Simulation summary

1. β-lithium aluminide, (001) plane strained biaxially by -1.5%: PBEsol min. optical phonon freq. at Γ (imag. as negative) 271.1 1/cm
2. BiSbTe<sub>3</sub>, two-dimensional (2D) nanosheet, biaxial in-plane strain ε = +1.5%: PBEsol min. optical phonon freq. at Γ (imag. as negative) 42.52 1/cm
3. InGaSe<sub>2</sub> (P4/mmm): PBE min. optical phonon freq. at Γ (imag. as negative) 49.83 1/cm
4. hexagonal zinc telluride (P6<sub>3</sub>mc): PBE min. optical phonon freq. at Γ (imag. as negative) 41.75 1/cm
5. Zr<sub>4</sub>CAs<sub>4</sub> (I4/mmm), (001) plane strained biaxially by -3.6%: PBEsol min. optical phonon freq. at Γ (imag. as negative) -87.63 1/cm
6. Ga<sub>2</sub>Al<sub>2</sub>PSb<sub>3</sub> (Pm): MACE-MPA-0+D3(BJ) (machine-learned potential) min. optical phonon freq. at Γ (imag. as negative) 52.34 1/cm
7. RbZn<sub>4</sub>As<sub>3</sub> (P4/mmm), (001) plane strained biaxially by +1.5%: PBE min. optical phonon freq. at Γ (imag. as negative) 30.36 1/cm
8. delta-titanium(II) hydride: PET-OMat-S (machine-learned potential) min. optical phonon freq. at Γ (imag. as negative) 1082 1/cm